Computed values

PbHfO3 (space group Pbam) was studied in r²SCAN shifted to the HSE06 gap, where its E_onset (direct absorption, α = 1/μm) equals 3.88 eV, its calculated energy difference ΔE (absorption onset minus band gap) equals 0.06 eV, its E_onset (direct absorption, α = 10/μm) equals 4.65 eV, its direct absorption coefficient at 589 nm equals 0.00 per μm and its ideal PCE at 0.5 μm absorber thickness (direct transitions only) equals 0.1 %.
Within r²SCAN, YTaON₂ (space group Pnma) is found to have a V/N of 12.2 Å3/atom.
V₁₂FePt₃ intermetallic (space group Pmmm) was studied in r²SCAN, where its magnetic moment per atom equals 0.00 μB/atom.
NiInTaSe3 (space group P21/m) was studied in r²SCAN, where its R at λ = 450 nm equals 42 %, its R at λ = 550 nm equals 42 %, its R at λ = 633 nm equals 38 % and its R at λ = 650 nm equals 38 %.
Sc3VO6 (space group R-3) was studied in r²SCAN+U, where its average Bader volume per Sc atom equals 8.6 Å^3, its average Bader volume per V atom equals 7.8 Å^3 and its average Bader volume per O atom equals 13.5 Å^3.
Within HSE, the niobium molybdenum oxide NbMoO₄ (space group Cmmm) is found to have a calculated direct band gap of 1.09 eV.
Within r²SCAN shifted to the HSE06 gap, tripod kagome Gd₃Mg₂Sb₃O₁₄ is found to have a n∞ of 1.92, a high-frequency dielectric constant of 3.67, a n at 589 nm of 1.95, a long-wavelength birefringence of 0.010, a double refraction for 589 nm light of 0.011 and a νd of 44.
Within r²SCAN, the lanthanum manganese copper silicide LaMnCuSi₂ (space group I-4m2) is found to have an average Bader volume per La atom of 21.0 Å^3, an average Bader volume per Mn atom of 13.6 Å^3, an average Bader volume per Cu atom of 14.9 Å^3 and an average Bader volume per Si atom of 19.9 Å^3.
Within r²SCAN, CaMgP (space group I4/mmm) is found to have a reflectance trough wavelength of 410 nm and a dip reflectance of 35 %.
Within r²SCAN shifted to the HSE06 gap, MgZrPd2Sb2 (space group I-42d) is found to have a calculated energy difference ΔE (absorption onset minus band gap) of 0.48 eV, an E_onset (direct absorption, α = 10/μm) of 1.22 eV, a direct absorption coefficient at 589 nm of 40 per μm and an ideal PCE at 0.5 μm absorber thickness (direct transitions only) of 11.1 %.
Within r²SCAN, PuAgCd intermetallic (space group P-6m2) is found to have a ħω_p (intraband, unscreened) of 3.21 eV, an energy of the lowest plasmon mode of 10.72 eV, a plasmonic FOM (−Re ε/Im ε) at 633 nm of 0.13, an opaque-surface solar absorptance α_sol of 40 %, a visible light transmission (VLT) through a 10 nm film of 21 % and an average interband ε₂ between 800 and 2500 nm of 39.
Within r²SCAN, Ag3Bi3AlS8 (space group R-3m) is found to have an average Bader volume per Ag atom of 18.2 Å^3, an average Bader volume per Bi atom of 21.8 Å^3, an average Bader volume per Al atom of 5.0 Å^3 and an average Bader volume per S atom of 25.7 Å^3.